Calculated properties

Task: estimate the DD-r2SCANH with spin-orbit coupling result for Mg<sub>2</sub>P<sub>2</sub>Se<sub>6</sub> [R-3, no. 148].
Answer: calculated band gap E<sub>g</sub> 3.29 eV

Q: What does HSEsol give for In<sub>32</sub>S<sub>16</sub>SeTe<sub>31</sub> [Cm, no. 8]?
A: The magnetization M is 0.00 Bohr magnetons per atom.